DFT results

S2Sc2Te in Immm (+3% biaxial strain in the (001) plane) was studied in hybrid DFT (HSE06), where its theoretical minimum direct band gap equals 2.129 eV, its energy relative to the unstrained structure equals 17.73 meV per atom and its mean in-plane normal stress in the tension-positive convention equals 3.697 GPa.

Within MS0, Li8O8SnZr in Amm2 is found to have a CBM effective mass of 0.72 m0.

Within MGGAC, ordered PuAs0.75P0.25 in Pm-3m (+1.5% biaxial strain in the (001) plane, other dimensions held) is found to have a theoretical band gap of 0.0 eV.

Within DD-RSH-CAM, C7H4F2Se in P2_1/m is found to have a theoretical band gap of 2.9 eV.

Within DFT (r2SCAN), ordered Ba0.5Sr0.5Ni3 in R-3m (at 2 GPa) is found to have a cell parameter a of 4.035 Å, a unit cell dimension c of 30.85 Å, a D_calc of 6.611 g/cm3, a mean nearest-neighbour distance of 2.465 Å, a shortest bond length from Sr to its first coordination sphere of 2.788 Å and a distance from strontium to the furthest atom in its first coordination sphere of 2.788 Å.

HfAuCuIn in F-43m was studied in DFT-PBEsol, where its formation energy per atom equals -0.3 eV atom⁻¹.

C6H6BrN in P21/m (at 6 GPa) was studied in rVV10 (remark: doubtful), where its hole eff. mass (directional harmonic avg.) equals 2.258 m0.

Ca2OsBiO6 in R-3 (-3% biaxial strain in the (0001) plane) was studied in HSE12, where its max. atomic spin moment m_s equals 2.266 Bohr magnetons.

Within r2SCAN+D4, high-temperature barium metasilicate (at 6 GPa) is found to have a theoretical minimum direct band gap of 5.937 eV.

Within DFT (r2SCAN), Y4Zn3Ga in R-3m (+3.6% uniaxial strain along [1-100]) is found to have a volume of 23 Å³ per atom.

Within SCAN, TaZn7 in Fm-3m is found to have a theoretical band gap of 0.0 eV.

Within DFT (r2SCAN), TaNi4Al5 in P4/mmm (+1.5% biaxial strain in the (001) plane, other dimensions held) is found to have a theoretical band gap of 0.0 eV.

Ga2O6SnZn in R3 was studied in hybrid DFT (HSE06), where its volume equals 10 Å³ per atom.

Mg4SSe6TeZn4 in Cm was studied in PBE0, where its theoretical band gap equals 3.0 eV.

Within SevenNet-0 (machine-learned potential), CaO6PPd in P312 is found to have a bulk modulus K of 112 GPa.

Within DFT-PBEsol, InLaSeTe in R3m is found to have a volume of 33 Å³ per atom.

Ca2Ga3MgPd4 in P-4m2 was studied in PET-OMat-S (machine-learned potential) (remark: without LO-TO splitting), where its maximum zone-center phonon frequency (no LO-TO splitting) equals 253 cm⁻¹.

Br6ITl in R-3m was studied in r2SCANh, where its theoretical band gap equals 1.9 eV.

AsCa2I in P3m1 was studied in PBE0, where its theoretical minimum direct band gap equals 3.536 eV.

Y2HfZrZn12 in P-6m2 was studied in MACE-MPA-0 (machine-learned potential), where its volume equals 17 Å³ per atom.

Within DFT-PBEsol, CoFe3MnNi in P4mm (-1.6% biaxial strain in the (001) plane) is found to have a cell parameter a of 2.759 Å, a unit cell dimension c of 8.646 Å, a D_calc of 8.584 g/cm3, a mean nearest-neighbour distance of 2.415 Å, a shortest bond length from Mn to its first coordination sphere of 2.388 Å and a distance from manganese to the furthest atom in its first coordination sphere of 2.426 Å.

Ca3SeTe2 in P-3m1 (on the lattice of Ca3STe2) was studied in DFT (r2SCAN), where its CBM effective mass equals 0.36 m0.

Within DFT-PBEsol, Al4Co5NiTi2 in I4/mmm is found to have a near-Fermi-level density of states (DOS, window half-width ≈ 0.4 eV) of 0.682 states/eV per atom, a Voigt–Reuss–Hill shear modulus of 75.27 GPa, a polycrystalline Young's modulus (Hill) of 199.5 GPa, an elastic constant C11 of 332.8 GPa, an elastic constant C12 of 81.89 GPa and an elastic constant C13 of 153.4 GPa.

Within MACE-MPA-0 (machine-learned potential), Cl2I2K2Mg in I4/mmm is found to have a bulk modulus K of 18 GPa.